Computed values

We ran HSE06 hybrid DFT on Feᵢ in α-Ga₂O₃ (q = +2, spin state 2S = 4) and found that its nearest-neighbor Fe–O distance (6 O atoms) is 2.05 Å, its k_stretch(Fe–O) for the 6 nearest O atoms is 5.8 eV/Å², its nearest-neighbor Fe–Ga distance (2 Ga atoms) is 2.33 Å and its k_stretch(Fe–Ga) for the 2 nearest Ga atoms is 8.8 eV/Å².

We ran r2SCAN meta-GGA on Fe_Hf in monoclinic HfO₂ (q = -1, spin state 2S = 5) and found that its distance between Fe and its 5th closest O neighbour is 2.21 Å, its k_stretch(Fe–O) for the 5th nearest O is -0.8 eV/Å², its distance between Fe and its 6th closest O neighbour is 2.29 Å, its k_stretch(Fe–O) for the 6th nearest O is -2.0 eV/Å², its distance between Fe and its 7th closest O neighbour is 2.41 Å and its k_stretch(Fe–O) for the 7th nearest O is -2.2 eV/Å².

When Feᵢ in c-In₂O₃ (q = +2, spin state 2S = 4) is calculated with r2SCAN meta-GGA, the nearest-neighbor Fe–O distance (3 O atoms) is 1.92 Å and the shortest Fe–In interatomic distance is 2.51 Å.

When Fe on Ga's site in ZnInGaO4 (space group R3m) (ordered model, charge +1, 4 unpaired electrons) is calculated with DFT (PBEsol), the shortest Fe–O interatomic distance is 1.85 Å, the spring constant for stretching between iron and the closest oxygen atom is 8.3 eV/Å², the Fe–O distance (2nd to 5th nearest O atoms) is 1.88 Å and the bond-stretching force constant between iron and each of its 2nd to 5th closest oxygen atoms is 6.4 eV/Å².